compound & space group & case & theory & remark & relative formation energy of In (most stable site = 0) under extreme Co-rich conditions, at which a native defect forms at no energy cost [eV] & relative formation energy of In (most stable site = 0) under extreme Si-rich conditions, at which a native defect forms at no energy cost [eV] & formation energy relative to the most stable In site, at the midpoint of the chemical potential range [eV] \\
\hline
CoSi$_2$ & Fm$\bar{3}$m & one added atom of indium, having replaced one Si by kick-out, that Si pushed off its site & PBEsol & not checked against measurements; a lower pair with a displaced host atom isn't counted & 1.34 & 0.91 & 1.12 \\